zinc-blende SiGe (space group F-43m), interstitial Cr, an ordered alloy, charge +1, spin 5/2, about Td symmetry, nucleus: Si with 4 Ge at 2.40 Å, 6.07 Å from the atom with the most spin, mean of 12 alike by DD-PBE0 on HSE06 geometries (remark: the isotropic part lacks core polarization) => ²⁹Si Fermi contact term -1.25 MHz, ²⁹Si dipolar hyperfine coupling T (A∥ = a_iso + 2T) -0.16 MHz